{"compound": "4H-SiC", "space_group": "P63mc", "system": "Mo substituting for Si (Mo_Si), 4H polytype, charge 0, spin 1, on the quasi-cubic site of Si, about C3v symmetry, nucleus: C with 4 Si at 1.87 to 1.90 Å, 4.76 Å from the atom with the most spin, mean of 6 alike", "method": "DFT-HSE06", "smallest-magnitude principal value of the ¹³C hyperfine tensor [MHz]": 1.06, "intermediate-magnitude principal value of the ¹³C hyperfine tensor [MHz]": 1.07, "A(¹³C) principal value (largest in magnitude) [MHz]": 1.59, "part of the ¹³C hyperfine constant a_iso due to core-electron spin polarization [MHz]": 0.04}